DFT results

Q: What does r2SCAN+rVV10 give for the reaction SiHCl3(g) → SiCl3* + H* (dissociative adsorption) at facing atoms of two dimer rows (bare Si and bare Si) on Si (001) 2x1 (clean surface) (2.36 nm² cell) (remark: a bare dimer is flat rather than buckled in some state)?
A: The Si-Si distance at the transition state (a bond that the reaction forms) is 2.64 Å, the H-Si distance at the transition state (a bond that the reaction forms) is 2.47 Å, the Si-H distance at the transition state (a bond that the reaction breaks) is 1.54 Å and the lower bound on the transition state's imaginary frequency is 222 cm-1.